Compound	System	Theory	Remark	Result
Cu at the Σ9 (221)[1-10] symmetric tilt grain boundary in fcc Al	substituting for Al 3.9 Å from the boundary plane, one solute atom per 0.96 nm²	DFT (r2SCAN)	this method missed its lab check	E<sub>seg</sub> vs. substitutional solute in bulk Al (E<sub>seg</sub> < 0: segregation favored) 0.03 eV
amorphous InGaZnO<sub>4</sub> with a low mass density of 5.53 g cm⁻³	Ga atom (bonded to 5 O at 1.91 to 1.99 Å), pristine, quenched model 2	LAK on r2SCAN geometries	such values missed their lab check; a learned potential made the glass	gallium-71 quadrupolar coupling C_Q 15.7 MHz